{"formula": "BaIrSnO6", "sg": "No. 149", "case": "using the BaIrGeO6 cell parameters", "xc": "HSE06", "remark": "without LO-TO splitting", "highest-frequency Γ mode without LO–TO splitting [1/cm]": 772}